DFT results

When the reaction 1/2 I2(g) → I(surface) on Rh(111) surface carrying 8.0 adsorbed iodine atoms per nm², with no termination before adsorption (0.75 nm² cell) is calculated with RPBE//r2SCAN+rVV10 (remark: r2SCAN+rVV10 missed its lab check; r2SCAN+rVV10's magnetism here may be an artefact), the avg. reaction energy, zero to current coverage is -0.72 eV and the mean energy of reaction for raising the coverage from 5.4 per nm² to this value is 0.75 eV.
When the reaction 1/2 S2(g) → S(surface) on S-adsorbed Si(100) (θ = 6.8 S/nm², clean starting surface: p(2×2), buckled dimers) (1.18 nm² cell) is calculated with r2SCAN+rVV10 (remark: this method missed its lab check on metals; a rebuilt layer, which a real surface needn't reach), the avg. reaction energy, zero to current coverage is -2.50 eV and the mean energy of reaction for raising the coverage from 3.4 per nm² to this value is -2.54 eV.
When the reaction H2O(g) → O(surface) + H2(g) on (11-20) face of 4H-SiC, initially bare, after uptake of 14.9 O per square nanometre (1.07 nm² cell) is calculated with RPBE//r2SCAN+rVV10 (remark: r2SCAN+rVV10 missed its lab check on metals; a lower structure may exist; a rebuilt layer, which a real surface needn't reach), the avg. reaction energy, zero to current coverage is -1.03 eV.
We ran RPBE//r2SCAN+rVV10 on the reaction 1/2 H2(g) → H(surface) on β-Si$_3$N$_4$(10-10) with 13.6 × 10¹⁴ H atoms/cm² adsorbed on the previously clean surface (1.32 nm² cell) (remark: not checked against measurements; a rebuilt layer, which a real surface needn't reach) and found that its avg. reaction energy, zero to current coverage is -0.83 eV and its mean energy of reaction for raising the coverage from 9.1 per nm² to this value is 0.30 eV.
We ran rev-vdW-DF2//r2SCAN+rVV10 on the reaction HCl(g) → HCl(surface, split or whole) on hydroxylated α-Al2O3(1-102), with 4.1 terminal OH and 4.1 bridging OH per nm², after adsorbing 3.3 HCl per nm² (1.22 nm² cell) (remark: not checked against measurements; the starting surface has a lower form) and found that its avg. reaction energy, zero to current coverage is -1.86 eV and its mean energy of reaction for raising the coverage from 1.6 per nm² to this value is -1.66 eV.
When the reaction O(surface) + 2 HBr(g) → 2 Br(surface) + H2O(g) on initially clean SrO-ended tetragonal SrTiO$_3$(001) slab in which 2.5 O nm⁻² have each been replaced by 2 Br (1.21 nm² cell) is calculated with HSE06//r2SCAN+rVV10 (remark: not checked against measurements; a rebuilt layer, which a real surface needn't reach), the avg. reaction energy, zero to current coverage is -3.17 eV and the mean energy of reaction for raising the coverage from 0.8 per nm² to this value is -2.84 eV.
We ran r2SCAN+rVV10 on the reaction O(g) → O(surface) on initially bare Ag(100), after adsorbing 6.0 O per nm² (1.33 nm² cell) (remark: this method missed its lab check) and found that its avg. reaction energy, zero to current coverage is -3.68 eV.
We ran rev-vdW-DF2//r2SCAN+rVV10 on the reaction 1/2 O2(g) → O(surface) on Ge(111):Cl (1 ML Cl on the top Ge atoms) after adsorption of 1.6 O per nm² (1.25 nm² cell) (remark: r2SCAN+rVV10 missed its lab check on metals; a rebuilt layer, which a real surface needn't reach) and found that its avg. reaction energy, zero to current coverage is -1.76 eV and its mean energy of reaction for raising the coverage from 0.8 per nm² to this value is -2.13 eV.
We ran rev-vdW-DF2//r2SCAN+rVV10 on the reaction HCl(g) → HCl(surface, split or whole) on HCl/anatase-TiO$_2$(001) (coverage 7.0 nm⁻², clean starting surface) (1.28 nm² cell) (remark: not checked against measurements; a rebuilt layer, which a real surface needn't reach; the starting surface has a lower form) and found that its avg. reaction energy, zero to current coverage is -1.12 eV and its mean energy of reaction for raising the coverage from 5.5 per nm² to this value is -0.37 eV.
We ran rev-vdW-DF2//r2SCAN+rVV10 on the reaction H2O(g) → O(surface) + H2(g) on diamond(100)-(2×1), with one H on each dimer atom, after adsorbing 7.9 O per nm² (1.01 nm² cell) (remark: r2SCAN+rVV10 missed its lab check on metals) and found that its avg. reaction energy, zero to current coverage is 0.57 eV.
We ran rev-vdW-DF2//r2SCAN+rVV10 on the reaction OH(surface) + HBr(g) → Br(surface) + H2O(g) on GaN(0001) surface with 3/4 ML OH and 1/4 ML H$_2$O atop Ga, after substitution of Br for 2.9 OH per nm² (1.05 nm² cell) (remark: not checked against measurements; a rebuilt layer, which a real surface needn't reach; the polar slab has an unscreened field; the starting surface has a lower form) and found that its mean energy of reaction for raising the coverage from 1.0 per nm² to this value is -0.59 eV.
When the reaction O(g) → O(surface) on initially bare GaAs(110), after adsorbing 2.2 O per nm² (1.35 nm² cell) is calculated with r2SCAN+rVV10 (remark: this method missed its lab check on metals; a rebuilt layer, which a real surface needn't reach), the avg. reaction energy, zero to current coverage is -5.39 eV.
When the reaction HBr(g) → Br(surface) + 1/2 H2(g) on Al(100) surface carrying 0.8 adsorbed bromine atoms per nm², with no termination before adsorption (1.27 nm² cell) is calculated with r2SCAN+rVV10 (remark: this method missed its lab check), the avg. reaction energy, zero to current coverage is -1.35 eV.
When the reaction OH(surface) + HBr(g) → Br(surface) + H2O(g) on hydroxylated m-HfO$_2$(001) [7.6 bridging OH nm⁻², 1.9 OH nm⁻² → Br] (1.05 nm² cell) is calculated with RPBE//r2SCAN+rVV10 (remark: not checked against measurements), the avg. reaction energy, zero to current coverage is -0.19 eV and the mean energy of reaction for raising the coverage from 0.9 per nm² to this value is -0.14 eV.
When the reaction 1/2 S2(g) → S(surface) on Ru(10-10) surface carrying 4.4 adsorbed sulfur atoms per nm², with no termination before adsorption (0.92 nm² cell) is calculated with rev-vdW-DF2//r2SCAN+rVV10 (remark: r2SCAN+rVV10 missed its lab check; r2SCAN+rVV10's magnetism here may be an artefact), the avg. reaction energy, zero to current coverage is -3.58 eV and the mean energy of reaction for raising the coverage from 2.2 per nm² to this value is -3.57 eV.
We ran rev-vdW-DF2//r2SCAN+rVV10 on the reaction 1/2 Br2(g) → Br(surface) on Mo(100) surface carrying 7.6 adsorbed bromine atoms per nm², with no termination before adsorption (0.79 nm² cell) (remark: r2SCAN+rVV10 missed its lab check; r2SCAN+rVV10's magnetism here may be an artefact) and found that its avg. reaction energy, zero to current coverage is -2.77 eV and its mean energy of reaction for raising the coverage from 5.1 per nm² to this value is -2.41 eV.
When the reaction OH(surface) + 1/2 F2(g) → F(surface) + 1/2 O2(g) + 1/2 H2(g) on α-quartz SiO2(10-10) with 7.6 vicinal silanols per nm², after replacing 5.3 OH per nm² by F (1.31 nm² cell) is calculated with r2SCAN+rVV10 (remark: not checked against measurements), the avg. reaction energy, zero to current coverage is -0.56 eV.
We ran RPBE//r2SCAN+rVV10 on the reaction 1/2 O2(g) → O(surface) on CoSi$_2$(111) with Si–Co–Si trilayer termination and 0.9 O atoms nm⁻² adsorbed on the initially clean surface (1.10 nm² cell) (remark: not checked against measurements) and found that its avg. reaction energy, zero to current coverage is -2.20 eV.
We ran r2SCAN+rVV10 on the reaction O(surface) + 2 HBr(g) → 2 Br(surface) + H2O(g) on initially bare m-WO$_3$(001) at an oxygen replacement density of 3.7 nm⁻², with 2 Br taking the place of each O (1.08 nm² cell) (remark: not checked against measurements) and found that its avg. reaction energy, zero to current coverage is -0.89 eV and its mean energy of reaction for raising the coverage from 2.8 per nm² to this value is -1.21 eV.
We ran HSE06//r2SCAN+rVV10 on the reaction O(surface) + F2(g) → 2 F(surface) + 1/2 O2(g) on initially bare hexagonal La2O3(0001), after replacing 5.8 O per nm² by 2 F each (1.20 nm² cell) (remark: not checked against measurements; a rebuilt layer, which a real surface needn't reach; the slab may be too thin) and found that its avg. reaction energy, zero to current coverage is -6.50 eV.
We ran rev-vdW-DF2//r2SCAN+rVV10 on the reaction F(g) → F(surface) on Au(111) surface carrying 1.1 adsorbed fluorine atoms per nm², with no termination before adsorption (0.87 nm² cell) (remark: r2SCAN+rVV10 missed its lab check) and found that its avg. reaction energy, zero to current coverage is -2.92 eV.
We ran rev-vdW-DF2//r2SCAN+rVV10 on the reaction O(surface) + H2S(g) → S(surface) + H2O(g) on initially bare rutile GeO2(110), after replacing 5.6 O per nm² by S (1.07 nm² cell) (remark: not checked against measurements; a rebuilt layer, which a real surface needn't reach; sensitive to the slab's thickness) and found that its avg. reaction energy, zero to current coverage is -0.03 eV and its mean energy of reaction for raising the coverage from 3.7 per nm² to this value is -0.24 eV.
When the reaction H2O(g) → O(surface) + H2(g) on initially clean NiSi(010) (Pnma setting, b the shortest axis) after adsorption of 10.6 O/nm² (1.13 nm² cell) is calculated with rev-vdW-DF2//r2SCAN+rVV10 (remark: not checked against measurements; a rebuilt layer, which a real surface needn't reach; the starting surface has a lower form), the avg. reaction energy, zero to current coverage is -1.46 eV.
We ran HSE06//r2SCAN+rVV10 on the reaction N(surface) + 3 HF(g) → 3 F(surface) + NH3(g) on AlN(0001), with three F for every four top Al atoms, after replacing 1.0 N per nm² by 3 F each (1.00 nm² cell) (remark: not checked against measurements; a rebuilt layer, which a real surface needn't reach; the polar slab has an unscreened field) and found that its avg. reaction energy, zero to current coverage is -3.88 eV.